Simulation summary

G0W0 from HSE06 with spin-orbit coupling predicts that HgCsTe (Immm) has an E_inv (G0W0, negative for inverted bands) of 1.49 eV and a G0W0 class margin of 1.49 eV.

r²SCAN predicts that Sc4CoNi2 (I4/mmm) (remark: not an altermagnet) has a current spin polarization along the optimal direction of 0.00 %, a max. AM spin splitting of 0.00 eV and an average altermagnetic spin splitting of 0.000 eV.

r²SCAN predicts that CaCu5 (P6/mmm) has a V/N of 15 Å^3/atom.

HSE predicts that SrSi7P10 (P1) has a calculated Eg^dir of 1.48 eV and a bandgap calculated with spin–orbit coupling (SOC) of 1.36 eV.

r²SCAN predicts that Mg2SbN3 (C2/m) has a V/N of 11 Å^3/atom.

r²SCAN predicts that the (10-12) WTiP2 surface (P-3m1) has an E_surf of 1.8 J/m2.

r²SCAN gives Cs5AgO2Te (P4/mmm) a net spin moment of 0.0 μB per atom.

HSE gives aluminate sodalite Al6Ca4O12Te a calculated Eg^dir of 4.19 eV and a bandgap calculated with spin–orbit coupling (SOC) of 3.98 eV.